BaP [P-62m], on the lattice of CaP by DFT-LDA -> computed VBM–CBM gap 0.00 eV
In2Ga2SbAs3 [Cm] by HSE06 hybrid DFT -> computed VBM–CBM gap 0.37 eV
PtRh$_2$Zr$_2$Y [I4/mmm, No. 139] by DFT (PBEsol) -> ΔH$_f$ -0.86 eV per atom
PdRb$_2$F$_3$I [Amm2, No. 38] by r2SCAN meta-GGA -> ΔH$_f$ -2.09 eV per atom